DFT results

Task: estimate the r2SCAN result for Mg$_{3}$Au$_{2}$Zn$_{7}$ [R$\bar{3}$m, #166].
Answer: ħω_p 5.03 eV, √⟨v_F²⟩ 8.93 ×10⁵ m/s, product of resistivity and mean free path 18.5 ×10⁻¹⁶ Ω m², minimum plasma energy ħω_p 4.69 eV, maximum plasma frequency 5.64 eV and resistivity × MFP along the best axis 14.6 ×10⁻¹⁶ Ω m²

Task: estimate the r2SCAN result for Sc4TiAl3 [P4/mmm].
Answer: CIE 1976 lightness 79, color coordinate a* 2, CIE 1976 b* coordinate 4 and metric chroma C*$_{ab}$ 4

Task: estimate the r2SCAN result for Ta3GaN [Cmcm].
Answer: C$_{44}$ 91.4 GPa, C$_{55}$ 117 GPa and C$_{66}$ 173 GPa

Task: estimate the r²SCAN+U result for NpSnBr6 [P-31c].
Answer: on-site magnetic moment m_Np 3.01 μ_B and on-site magnetic moment m_Br -0.03 μ_B